CuScBaSe₃ (Cmcm), Cl atom occupying a Se lattice site (4-fold site), site fraction 1/18 by PET-OMAD-S (machine-learned potential) => substitution energy -0.01 eV
PtTiS₄ (P3̄m1), In atom occupying a Ti lattice site, site fraction 1/4 by LDA (remark: doubtful: it includes the strain energy of another functional's geometry) => substitution energy 3.45 eV
SC16 GaAs (Pa-3), Cl substituting for As, 1 in 16 by PET-OMat-S+D3(BJ) (machine-learned potential) => substitution energy -0.28 eV
CaAl₂S₄ (calcium thioaluminate) (I422), K atom occupying a Ca lattice site, site fraction 1/4 by r²SCAN => substitution energy 3.25 eV
α-plumbic oxide (Pbcn), Sb atom occupying a Pb lattice site, site fraction 1/8 by SCAN+rVV10 (remark: doubtful: it includes the strain energy of another functional's geometry) => substitution energy -2.93 eV
CuYSi (P4/nmm), Pb atom occupying a Si lattice site, site fraction 1/8 by PBEsol => substitution energy 1.08 eV
Ti₃B₄ (C2/m), In atom occupying a Ti lattice site (7-fold site), site fraction 1/15 by r²SCAN+SOC (remark: doubtful: it includes the strain energy of another functional's geometry) => substitution energy 3.69 eV
Ba2SrCaTe4 (P2/m), Bi substituting for Te (next to 3 Ba, 2 Ca and 1 Sr), 1 in 16 by r²SCAN => substitution energy 2.82 eV
GaCuLaMg (F4̄3m), Cd atom occupying a Mg lattice site, site fraction 1/8 by HSE06 => substitution energy 0.03 eV
Nb₅Se₄ (I4/m), N atom occupying a Se lattice site, site fraction 1/12 by HSE06 (remark: doubtful: the cell isn't fully relaxed) => substitution energy 1.30 eV
Sn₃GeO₈ (Pmmm), P atom occupying an O lattice site (site 4 of 4), site fraction 1/16 by SevenNet-0+D3(BJ) (machine-learned potential) => substitution energy 6.14 eV
MoTa₂Se₄Te₂ (P3m1), Sb atom occupying a Te lattice site (site 2 of 2), site fraction 1/8 by optB86b-vdW (remark: doubtful: it includes the strain energy of another functional's geometry) => substitution energy 1.10 eV
orthorhombic germanium(II) selenide, Cd atom occupying a Ge lattice site, site fraction 1/16 by rVV10 => substitution energy -0.01 eV
Bi₅TiLa₃ (P6₃/mcm), Sc atom occupying a La lattice site, site fraction 1/12 by HSE06 => substitution energy 1.50 eV
La₄Ba₃O₉ (R3), P atom occupying an O lattice site (site 3 of 3), site fraction 1/18 by r²SCAN => substitution energy 5.11 eV
rock-salt lead monoselenide, P atom occupying a Pb lattice site, site fraction 1/16 by AM05 (remark: doubtful: it includes the strain energy of another functional's geometry) => substitution energy 2.57 eV
NiMg₃O₄ (Pm3̄m), Bi atom occupying a Ni lattice site, site fraction 1/8 by r²SCAN => substitution energy 5.05 eV
chalcopyrite-type CuPN₂, F atom occupying a N lattice site, site fraction 1/16 by r²SCAN+D3(BJ)+SOC (remark: doubtful: it includes the strain energy of another functional's geometry) => substitution energy 0.43 eV
Ti₃Si₅C₈ (Cm), Al atom occupying a Si lattice site (site 5 of 5), site fraction 1/10 by mBEEF (remark: doubtful: it includes the strain energy of another functional's geometry) => substitution energy 1.39 eV
TiSc₂N₃ (I4/mmm), P atom occupying a N lattice site (next to 5 Sc and 1 Ti), site fraction 1/15 by HSE06 => substitution energy 3.91 eV
CaSb (P6̄2m), Si atom occupying a Sb lattice site (site 2 of 2), site fraction 1/18 by PBEsol => substitution energy 1.53 eV
Sn₄Ni₂Ca₃ (C2/m), Al atom occupying a Sn lattice site (9-fold site), site fraction 1/16 by r²SCAN+rVV10 => substitution energy 0.36 eV
VIr8Ni2 (P-1), Cu substituting for Ir (site 4 of 4), 1 in 24 by PBEsol => substitution energy 0.58 eV
WN2 (Fd-3m), P substituting for N, 1 in 16 by PBEsol => substitution energy 2.20 eV
V₂TaTiGe₂ (P4mm), Zr atom occupying a Ta lattice site, site fraction 1/4 by LDA (remark: doubtful: it includes the strain energy of another functional's geometry) => substitution energy -0.81 eV
CrRb₂H₅ (P4/mmm), Co atom occupying a Cr lattice site, site fraction 1/4 by LDA (remark: not the ground state) => substitution energy -0.70 eV
anti-NiAs-type niobium(III) nitride, As atom occupying a Nb lattice site, site fraction 1/24 by mBEEF (remark: doubtful: it includes the strain energy of another functional's geometry) => substitution energy 5.11 eV
AgWSr₂O₆ (C2/m), La atom occupying a Sr lattice site, site fraction 1/6 by PBEsol => substitution energy -2.51 eV
Heusler AlCo₂Ta, As atom occupying an Al lattice site, site fraction 1/8 by r²SCAN => substitution energy 1.43 eV
Al₄Pt₂Ru (R3̄m), Ag atom occupying a Pt lattice site, site fraction 1/8 by HSE06 => substitution energy 2.56 eV
Pt₄Ti₄GeSi₃ (I4̄2m), Pb atom occupying a Si lattice site (site 2 of 2), site fraction 1/6 by LDA+SOC => substitution energy 1.74 eV
Ca₃Al₂O₆ (C3A) (I4/mmm), Se atom occupying an O lattice site (next to 1 Al), site fraction 1/30 by r²SCAN => substitution energy 4.44 eV